DFT results

Nb$_{16}$N$_{17}$ (space group Pmm2) | r²SCAN | shear modulus: 214 GPa | Young modulus: 529 GPa
InGaS$_{2}$ (space group R3m) | HSE06 | theoretical band gap: 1.94 eV
Y$_{2}$NiSi$_{3}$ (space group C222$_{1}$) | r²SCAN | shear modulus: 76 GPa | Young modulus: 187 GPa
MgIn$_{4}$ (space group I4/mmm) | r2SCAN+rVV10 | atomic volume: 24.4 A^3/atom
In$_{2}$WO$_{6}$ (space group P321) | HSE06 | theoretical direct band gap: 4.28 eV | mass density: 7.68 g cm⁻³ | E$_{hull}$ (compound itself excluded from the hull): 38 meV/atom
SrAg2SiSe4 (space group I222) | r2SCAN+rVV10 | theoretical direct band gap: 0.86 eV
Zn4PS2Cl (space group I-4) | HSE06 | theoretical direct band gap: 2.97 eV | mass density: 3.85 g cm⁻³
Ta$_{6}$SnTe (space group Cmcm) | r²SCAN | magnetization M: 0.00 Bohr magnetons per atom
MgZn$_{2}$Cl$_{6}$ (space group I2$_{1}$2$_{1}$2$_{1}$) | r2SCAN+rVV10 | atomic volume: 24.9 A^3/atom
LaZr$_{3}$N$_{5}$ (space group C2/m) | r²SCAN | atomic volume: 13.6 A^3/atom
Li2HfCl6 (space group P-31m) | r2SCAN+rVV10 | atomic volume: 21.1 A^3/atom
ZrMnAl(101) (space group Cmcm) | r²SCAN | surface energy σ: 1.92 J/m^2
RbY$_{4}$Ge$_{5}$ (space group Cmcm) | r²SCAN | magnetization M: 0.00 Bohr magnetons per atom
Sr2Ni2Zn (space group P-3m1) | r2SCAN+rVV10 | enthalpy of formation: -0.14 eV per atom
Na3Mg2NbO6 (space group C2/m) | r²SCAN | atomic volume: 10.9 A^3/atom
CsBa$_{7}$Bi$_{3}$Se$_{3}$ (space group R3) | HSE06 | theoretical direct band gap: 1.52 eV | bandgap calculated with spin–orbit coupling (SOC): 1.08 eV
NiAlGe (space group F-43m), (111) surface, no spin | r²SCAN | surface energy σ: 1.42 J/m^2
Pr$_{3}$Sm$_{2}$Ge$_{3}$(121) (space group P4/m) | r²SCAN | surface energy σ: 0.97 J/m^2
LiGa$_{4}$As$_{3}$Se$_{2}$ (space group I-4m2) | r2SCAN+rVV10 | hydrogenic donor binding energy: 12.1 meV | effective donor Bohr radius a$_{D}$: 54.3 Å | total (electronic + ionic) dielectric constant ε$_{0}$ for screening of a point charge: 10.9
KB$_{5}$C (space group P3$_{1}$) | DD-r2SCANH | minimum direct energy gap less the fundamental gap with the dielectric-dependent hybrid DD-r²SCANH: 0.00 eV
NaHfIr$_{4}$AlSi$_{2}$(001) (space group P4/mmm), sites: 2 | the study of adsorption in the RPA (on RPBE's orbitals and structures) | RPA energy of atop CO relative to its most stable non-atop site: 0.00 eV
HfZrO$_{4}$ (space group P2$_{1}$) | DD-RSH-CAM with spin-orbit coupling | theoretical lowest direct band-to-band transition energy minus band gap in DD-RSH-CAM: 0.17 eV
Ir$_{4}$Zn$_{4}$B (space group I4/mmm), nonmagnetic calculation | r²SCAN | atomic volume: 13.4 A^3/atom
Ni7PdSi8 (space group P-1), (20-1) surface, no spin | r²SCAN | workfunction: 4.71 eV